{"compound": "In2SnGeO7", "space_group": "Cm", "method": "vdW-DF3-opt2", "remark": "doubtful: it includes the strain energy of another functional's geometry", "E_mix (ref. In2Ge2O7 and In2Sn2O7, both C2/m) [meV/atom]": -8.294}